r2SCAN+rVV10 predicts that rhombohedral Ag$_2$RuBr$_6$ (silver ruthenium bromide) [R$\bar{3}$, #148] has a calculated E$_{CBM}$ − E$_{VBM}$ in the gapped spin channel of 1.83 eV.